DFT results

## Sc2GaN3 (R3m)
r²SCAN results
formation energy: -1.51 eV/atom

## TaBeB (P-6m2)
r²SCAN results
formation energy: -0.73 eV/atom